DFT (PBEsol) run on SrNiSi3 (space group I4mm), aluminum atom occupying a silicon lattice site (5-fold site), substituted fraction x = 1/27 finished: substitution energy = 0.41 eV
DFT (PBEsol) run on ScSbO4 (space group P21/c), (001) slab, 7.9-Å-thick slab finished: E_vac − E_CBM = 4.76 eV
DFT (PBEsol) run on BaSi2 (space group P4332), gallium atom occupying a silicon lattice site, 6.25% Ga doping finished: calculated HOMO-LUMO energy gap ΔEHL = 0.000 eV
HSE06 hybrid DFT run on SrAl2Se2Te2 (space group Cccm), neutral selenium antisite on the tellurium site, 28 atoms/cell finished: calculated largest eigenvalue gap in the neighborhood of the Fermi level = 2.964 eV, calculated HOMO-LUMO energy gap ΔEHL = 2.964 eV
MACE-MPA-0 (machine-learned potential) run on SrPtTeO6 (space group P312) finished: ΔHf = -1.61 eV per atom
r2SCAN meta-GGA run on Ta6Mo (space group I4/mmm), tin atom occupying a tantalum lattice site (site 2 of 3), substituted fraction x = 1/30 finished: unit cell dimension a = 3.269 Å, cell parameter along the c axis = 23.23 Å, average nearest-neighbor distance at the 8-coordinate dopant site = 2.936 Å, change in average atomic volume = 0.530 %
HSE06 hybrid DFT run on LaCuCoP2 (space group I-4m2) (remark: doubtful: it includes the strain energy of another functional's geometry) finished: ΔHf = -0.74 eV per atom
HSE06 hybrid DFT run on SrMgZnGa2 (space group I-4m2), (100) slab, 4.4-Å-thick slab (remark: doubtful: it includes the strain energy of another functional's geometry) finished: surface formation energy = 0.82 J/m2
HSE12s run on HfTiF6 (space group Fm-3m) finished: highest spin moment of any atom = 1.669 Bohr magnetons
AM05 run on HfCrAs (space group P31m), iron atom occupying a chromium lattice site, substituted fraction x = 1/9 finished: mean density of states in a window of roughly ±0.4 eV centred on EF = 0.686 states/eV per atom, spin polarisation in the vicinity of the Fermi level = 0.85 %, total spin magnetic moment of the cell = 0.716 Bohr magnetons, highest spin moment of any atom = 1.124 Bohr magnetons
r2SCAN meta-GGA run on MgZn6O7 (space group I-4m2), Fe substituting for Zn (site 3 of 3), 16.7% Fe finished: unit cell dimension a = 3.245 Å, cell parameter along the c axis = 31.64 Å, average nearest-neighbor distance at the 4-coordinate dopant site = 1.979 Å, change in average atomic volume = 0.854 %
rev-vdW-DF2 run on BiSF (space group P3m1) finished: volume per atom = 20.4 A^3/atom
HSE06 hybrid DFT run on LuCuAs2 (space group P4/nmm), (100) surface, 5.7 Å film finished: calculated E_gap = 0.00 eV
WC run on YRh2Zn3 (space group P6/mmm) finished: mean density of states in a window of roughly ±0.4 eV centred on EF = 0.654 states/eV per atom
DFT-LDA run on HfCoAl2, (001) thin film, thickness t ≈ 13 Å (ordered-cell indices), Sn substitution at the outermost Al sites finished: work function Φ = 4.63 eV
DFT (PBEsol) run on Ti5Ge3 (space group Fmmm), neutral germanium vacancy (9-fold site), Ti-rich limit, 32-atom supercell finished: E_f = 1.22 eV
r2SCAN meta-GGA run on Zr3InN2 (space group P63/mmc), boron atom occupying a nitrogen lattice site, substituted fraction x = 1/12 finished: substitution energy = 2.08 eV
DFT-LDA run on MgScNi (space group P4/mmm), (110) surface, 9.0 Å film (remark: doubtful: it includes the strain energy of another functional's geometry) finished: surface formation energy = 1.30 J/m2
BEEF-vdW run on Al6Ge5 (space group R-3c), antimony atom occupying a germanium lattice site (6-fold site), substituted fraction x = 1/30 (remark: doubtful: it includes the strain energy of another functional's geometry) finished: substitution energy = 0.70 eV
DFT (PBEsol) run on MnPt5 (space group Cmmm), (100) surface, 7.7 Å film finished: magnetization M = 0.72 Bohr magnetons per atom
HSE06+D3(BJ) run on AuAs2F12 (space group P-1), chlorine atom occupying a fluorine lattice site (site 5 of 6), substituted fraction x = 1/24 (remark: doubtful: it includes the strain energy of another functional's geometry) finished: substitution energy = 0.46 eV
N12 run on Ba6Mg5Ag (space group Cmmm), (100) surface, 9.0 Å film (remark: doubtful: it includes the strain energy of another functional's geometry) finished: surface formation energy = 0.51 J/m2
r²SCAN+rVV10 run on FeRu4CoAl6 (space group Amm2) (remark: not the ground state) finished: calculated E_gap = 0.00 eV
r²SCAN+SOC run on W2MoAl (space group P42/mmc), zinc atom occupying an aluminum lattice site, substituted fraction x = 1/8 (remark: doubtful: it includes the strain energy of another functional's geometry) finished: substitution energy = 0.98 eV
r2SCAN meta-GGA run on Au2Cu3 (space group P4/m), platinum atom occupying a gold lattice site, substituted fraction x = 1/12 finished: substitution energy = -0.45 eV
r2SCAN meta-GGA run on RuRhZnSn (space group F-43m), gallium atom occupying a zinc lattice site, substituted fraction x = 1/8 finished: unit cell dimension a = 6.198 Å, average nearest-neighbor distance at the 8-coordinate dopant site = 2.653 Å, change in average atomic volume = 0.112 %
HSEsol run on RbLaSe2 (space group R-3m), (11-20) surface, 4.4 Å film finished: calculated Eg^dir = 3.504 eV
r2SCAN meta-GGA run on B20 PtAl (space group P213), ruthenium atom occupying an aluminum lattice site, substituted fraction x = 1/16 finished: mean density of states in a window of roughly ±0.4 eV centred on EF = 0.348 states/eV per atom
HSE06 hybrid DFT run on Ba2CdB2O6, (100) thin film, approximately 8 Å thick, with Pb on the outermost Ba sites finished: calculated E_gap = 3.86 eV
HSE06 hybrid DFT run on In2S3 (space group Fddd) finished: calculated Eg^dir = 1.988 eV [measured: In2S3 (β, I41/amd): smallest direct gap 2.03 eV (300 K, optical)]
MS-PBEl run on Hf3N2 (space group R-3c), (10-11) slab, 9.1-Å-thick slab finished: work function Φ = 2.86 eV
r2SCAN meta-GGA run on Hf4FeCu3 (space group Pmmm) finished: mean density of states in a window of roughly ±0.4 eV centred on EF = 0.814 states/eV per atom